Cl diffusion along the Σ9 (114)[1-10] symmetric tilt grain boundary in bcc Mo was studied in DFT-PBEsol (remark: the same calculation in r2SCAN missed its lab check), where its segregation energy referenced to the solute's lowest-energy site in bulk Mo (negative values favor segregation) equals -2.32 eV.